Simulation summary

compound, symmetry, case, theory, remark, result
amorphous indium-gallium oxide (1:2 In:Ga), -, "O atom (bonded to 2 In and 1 Ga; 3.79 Å from the defect) at interstitial H (charge -1; as H on metal; nearest metals In at 1.8 Å, In at 2.0 Å, Ga at 2.8 Å, In at 3.0 Å and In at 3.6 Å)", HSE06 on r²SCAN geometries, such values missed their lab check; a learned potential made the glass; usually not the lowest form at this charge; includes a lasting rearrangement of the glass, C_Q(¹⁷O) 5.63 MHz
CuAu-ordered GaAlAs2, P-4m2, "Ge on Ga's site, an ordered alloy", DD-RSH-CAM, not converged with the cell's size; a lower state may be missing; a charge may not be stable; this method missed its lab check on levels, "ZPL for capture of a valence-band hole (initial charge state 0) 1.75 eV; Franck-Condon shift dFC for capture of a hole by a center of charge 0 0.22 eV; mean phonon energy ħω for hole capture at q = 0 28 meV; lower limit of the Huang-Rhys parameter for hole capture at q = 0 7.8; classical barrier for nonradiative hole capture in charge state 0 2.70 eV; free-to-bound emission peak (radiative hole capture, initial q = 0) 1.53 eV"